{"formula": "monoclinic HfO2", "sg": "P2_1/c", "case": "Ir_Hf center, total spin moment of 0 μB in the -1 charge state and 1 μB in the -2 charge state", "xc": "r²SCAN", "remark": "a lower electronic state was found; one charge is never the lowest (negative U); one vibration describes it poorly; such values missed their lab check", "SHR in charge state -1, from the geometry of charge state -2": 120, "1D effective phonon energy ħΩ, charge -1, -1/-2 CCD [meV]": 25, "1D effective phonon energy ħΩ, charge -2, -1/-2 CCD [meV]": 16}